DFT results

[MACE-MPA-0+D3(BJ) (machine-learned potential)] ordered InSe0.25S0.75 (P-3m1), P-3m1 order with 0% unlike pairs: E_f = -0.58 eV per atom